Simulation summary

According to r2SCAN meta-GGA, In5P3S3 (Cm) has a G of 22 GPa and an elastic modulus (E) of 57 GPa. According to r2SCAN meta-GGA, La5Ir2O12 (C2/m) has a G of 54 GPa and an elastic modulus (E) of 145 GPa. At the r2SCAN meta-GGA level, Ga4SnSb2Te (I-4) shows a G of 30 GPa and an elastic modulus (E) of 75 GPa. According to r²SCAN+rVV10, CuZn3Te4 (P-43m) has a G of 18 GPa and an elastic modulus (E) of 48 GPa. At the r²SCAN+U level, NiTeO4 (P2/c) shows a G of 85 GPa and an elastic modulus (E) of 218 GPa. At the r2SCAN meta-GGA level, TaNb2B4 (Immm) shows a G of 217 GPa and an elastic modulus (E) of 522 GPa. At the r2SCAN meta-GGA level, LaPt2B (P6_222) shows a G of 35 GPa and an elastic modulus (E) of 98 GPa. According to r2SCAN meta-GGA, Re3Rh (P63/mmc) has a G of 190 GPa and an elastic modulus (E) of 484 GPa. According to r2SCAN meta-GGA, NaCl-type thulium nitride has a G of 149 GPa and an elastic modulus (E) of 354 GPa. According to r2SCAN meta-GGA, Ag2ZnSiSe4 (Pc) has a G of 17 GPa and an elastic modulus (E) of 47 GPa. At the r²SCAN+U level, Li3V(PO4)2 (C2/m) shows a G of 44 GPa and an elastic modulus (E) of 115 GPa. At the r2SCAN meta-GGA level, Bi2Sn2Te5 (P-3m1) shows a G of 16 GPa and an elastic modulus (E) of 40 GPa. According to r2SCAN meta-GGA, NaCd3O4 (Cmmm) has a G of 43 GPa and an elastic modulus (E) of 115 GPa. According to r2SCAN meta-GGA, HfCuGeAs (P4/nmm) has a G of 75 GPa and an elastic modulus (E) of 188 GPa. At the r²SCAN+rVV10 level, RbZnScTe3 (Cmcm) shows a G of 16 GPa and an elastic modulus (E) of 40 GPa. At the r2SCAN meta-GGA level, MnFe3Al4 (P4/mmm) shows a G of 72 GPa and an elastic modulus (E) of 181 GPa. At the r2SCAN meta-GGA level, Pd4ZnAl3 (R3) shows a G of 47 GPa and an elastic modulus (E) of 128 GPa. At the r2SCAN meta-GGA level, Sc2CoP (Amm2) shows a G of 69 GPa and an elastic modulus (E) of 170 GPa. At the r²SCAN+rVV10 level, Ag2GeTeS2 (Imm2) shows a G of 12 GPa and an elastic modulus (E) of 35 GPa. At the r2SCAN meta-GGA level, Hg2Cd (I4/mmm) shows a G of 9 GPa and an elastic modulus (E) of 25 GPa. According to r2SCAN meta-GGA, HgCd2S3 (Cmc2_1) has a G of 16 GPa and an elastic modulus (E) of 44 GPa. According to r²SCAN+rVV10, Ag2HgGeSeS3 (Cm) has a G of 14 GPa and an elastic modulus (E) of 39 GPa. At the r²SCAN+rVV10 level, SrLa3Te4 (R-3m) shows a G of 25 GPa and an elastic modulus (E) of 65 GPa. At the DFT (PBEsol) level, Heusler Ru2FeSi shows a G of 132 GPa and an elastic modulus (E) of 340 GPa.